Computed values

Fe6InGe in P4/mmm / DFT-PBEsol / mean density of states in a window of roughly ±0.2 eV centred on E_F: 0.536 states/eV per atom / near-E_F spin polarization: -64.09 % / max. atomic spin moment m_s: 2.366 μB
Ga3BN2P2 in P3m1 / DFT-r2SCAN / mean density of states in a window of roughly ±0.2 eV centred on E_F: 0.070 states/eV per atom
Ag4Cu3Al in I4/mmm, +2.4% uniaxial strain along [001] / DFT (LDA) / mean density of states in a window of roughly ±0.2 eV centred on E_F: 0.282 states/eV per atom
BaSrNiSbO6 in F-43m, +1% biaxial strain in the (001) plane / DFT-PBEsol (remark: doubtful: the average over energy may be far from the value at the Fermi level itself, and can even change the other way) / mean density of states in a window of roughly ±0.2 eV centred on E_F: 0.199 states/eV per atom